{"formula": "LiRhSb", "sg": "P4/nmm", "xc": "r2SCAN+rVV10", "ρ [g/cm^3]": 7.12, "decomposition energy (negative if stable) [meV atom⁻¹]": 29, "E_coh per atom [eV per atom]": 4.01, "D(EF) [per eV per atom]": 0.50}
{"formula": "HfTiN2", "sg": "Pmmn", "xc": "DFT (r2SCAN)", "magnetic moment [μB/atom]": 0.0}
{"formula": "Ga19In17N36:Sr (4 nm thick)", "xc": "HSE06 with charge correction, with the valence edge from PBE+U shifted to HSE06", "defect level position above Ev [eV]": 0.7970}
{"formula": "AgBaN", "sg": "I4/mmm", "xc": "r2SCAN+rVV10", "magnetic moment [μB/atom]": 0.0}